{"formula": "ordered In0.6Ga0.4As0.8Sb0.2(11-20) slab", "sg": "R3m", "case": "slab thickness = 4.2 Å", "xc": "HSE06 hybrid DFT", "calculated lowest direct band-gap energy E_dir [eV]": 2.221}
{"formula": "InAlPSb", "sg": "R3m", "case": "(11-20) surface, 6.3 Å film", "xc": "r2SCAN+rVV10", "calculated lowest direct band-gap energy E_dir [eV]": 0.551}